Simulation summary

| formula | case | method | remark | permeation barrier (highest point on the lowest-barrier path through the glass, relative to the free gas) [eV] | E$_a$ for diffusion (highest transition state on the easiest route through the glass vs. the most stable site) [eV] | zero-point contribution to the permeation barrier [eV] |
|---|---|---|---|---|---|---|
| amorphous HfAl2O5 | one H2 molecule, at one cell's bottleneck, in a ring of 4 Al, 2 Hf and 6 O atoms, centred 1.5 Å from the nearest atom of the undisturbed glass, closest contact H to O 2.08 Å | r²SCAN+rVV10 | not checked against measurements; a learned potential made the glass; for the intact gas, which may also react with the glass | 1.40 | 0.86 | 0.16 |